monoclinic HoY2Ag3S6 (space group C2/m) | HSE (remark: 4f levels left out) | computed least direct gap 3.09 eV
monoclinic Tl4YCl7 (space group C2/m) | r2SCAN+rVV10 | formation energy -1.7 eV/atom